Computed values

| crystal | system | functional | remark | E_m into a neighbouring V_Mo [eV] |
|---|---|---|---|---|
| Ir substituting for Mo in amorphous MoN | mean value over the sites sampled | PBEsol on r2SCAN geometries | not checked against measurements; a learned potential made the glass; some hops don't start from their lowest state; some hops end in hardly any well; sites were chosen for an easy hop of the host's atom | 1.19 |
| Cu substituting for Mo in amorphous MoN | mean value over the sites sampled | PBEsol on r2SCAN geometries | not checked against measurements; a learned potential made the glass; other atoms move most in some hops; sites were chosen for an easy hop of the host's atom | 0.38 |